Within r²SCAN+U, zinc indium molybdenum oxide (Zn2InMoO5) (space group R3m) is found to have a crystal density of 6.14 g/cc.

Within r²SCAN, PtIr2O6 (space group P42/mnm) is found to have a net spin moment of 0.15 μB/atom.

CsCl-type GdAl (space group Pm-3m) was studied in r²SCAN, where its volume per atom equals 24.0 Å3/atom.

Within r²SCAN, the (121) surface of ZrTiCr2As2 (space group Pmc21) is found to have an E_surf of 1.47 J m-2.